| formula | case | functional | remark | ¹⁷O C_Q [MHz] |
|---|---|---|---|---|
| low-density a-InGaZnO<sub>4</sub> (ρ = 5.24 g/cm³) | O atom (bonded to 4 In; 3.36 Å from the defect) at interstitial H (charge -1; as a hydroxyl; nearest metals Ga at 2.5 Å, In at 2.6 Å, In at 2.9 Å, Ga at 2.9 Å and In at 3.0 Å) | LAK on r²SCAN geometries | such values missed their lab check; a learned potential made the glass; metals trap two of the electrons, and in HSE06 such forms are almost never as stable as charge +1; includes a lasting rearrangement of the glass; the sign means little, as η is near 1 | 3.32 |